Simulation summary

amorphous 3:2:1 indium-gallium-zinc oxide, In atom (with a share of the trapped electrons; neighbours O at 2.12, 2.24, 2.25, 2.34 and 2.36 Å; nearest metal In at 2.87 Å; 3.97 Å from the defect) at interstitial H (charge -1; as a hydroxyl; nearest metals Ga at 2.3 Å, Zn at 2.6 Å, In at 2.7 Å, Ga at 2.7 Å and Ga at 3.0 Å)
functional: r2SCAN
remark: such values missed their lab check, which had only other elements; a learned potential made the glass; it may ionize in a larger cell; metals trap two of the electrons, and in HSE06 such forms are almost never as stable as charge +1
¹¹⁵In NMR quadrupolar coupling parameter C_Q: -264 MHz
EFG tensor asymmetry: 0.51

amorphous In-Ga-O with In:Ga = 1:2, In atom (with a share of the trapped electrons; neighbours O at 2.12, 2.18, 2.20 and 2.26 Å; nearest metal In at 2.92 Å; 3.71 Å from the defect) at interstitial H (charge -1; as a hydroxyl; nearest metals In at 2.5 Å, In at 2.5 Å, In at 2.5 Å, Ga at 2.9 Å and Ga at 3.1 Å)
functional: LAK on r²SCAN geometries
remark: such values missed their lab check, which had only other elements; a learned potential made the glass; metals trap two of the electrons, and in HSE06 such forms are almost never as stable as charge +1; includes a lasting rearrangement of the glass
¹¹⁵In NMR quadrupolar coupling parameter C_Q: -202 MHz
EFG tensor asymmetry: 0.77

amorphous In-Ga-O with In:Ga = 2:1, In atom (bonded to 6 O; 3.87 Å from the defect) at two interstitial H from a split H2 (charge 0; as one H on metal and a hydroxyl; the metals nearest to either H are In at 1.8 Å, Ga at 2.6 Å, In at 2.7 Å, In at 2.7 Å and In at 2.8 Å)
functional: LAK on r²SCAN geometries
remark: such values missed their lab check, which had only other elements; a learned potential made the glass
¹¹⁵In NMR quadrupolar coupling parameter C_Q: 167 MHz

amorphous In-Zn-O with In:Zn = 5:1, In atom (bonded to 6 O; 3.39 Å from the defect) at interstitial H (charge -1; as H on metal; nearest metals In at 1.8 Å, In at 1.9 Å, In at 2.1 Å, Zn at 3.1 Å and In at 3.4 Å)
functional: r2SCAN
remark: such values missed their lab check, which had only other elements; a learned potential made the glass; the structure isn't a minimum in HSE06; usually not the lowest form at this charge
¹¹⁵In NMR quadrupolar coupling parameter C_Q: 177 MHz
EFG tensor asymmetry: 0.75

amorphous In-Zn-O with In:Zn = 2:1, In atom (bonded to 6 O; to 5 O without the defect; 2.53 Å from the defect) at an O vacancy holding two H (charge +2; as one H on metal and a hydroxyl; the missing O was bonded to 3 In and 1 Zn; nearest metals In at 2.1 Å, In at 2.1 Å, In at 2.6 Å, Zn at 2.9 Å and In at 3.2 Å)
functional: LAK on r²SCAN geometries
remark: such values missed their lab check, which had only other elements; a learned potential made the glass; the sign means little, as η is near 1
¹¹⁵In NMR quadrupolar coupling parameter C_Q: -211 MHz